Computed values

formula & space group & method & Seebeck coefficient along the most conductive principal axis at 600 K without doping [uV/K] & Seebeck coefficient along the most conductive principal axis at 900 K without doping [uV/K] & zero-doping Seebeck coefficient at 600 K in the second most conductive principal direction [uV/K] & zero-doping Seebeck coefficient at 900 K in the second most conductive principal direction [uV/K] & undoped Seebeck coefficient along the third-best conducting direction at 600 K [uV/K] & undoped Seebeck coefficient along the third-best conducting direction at 900 K [uV/K] \\
\hline
RhAs2 & P21/c & HSE06+SOC & 274 & 163 & 55 & 69 & 213 & 197 \\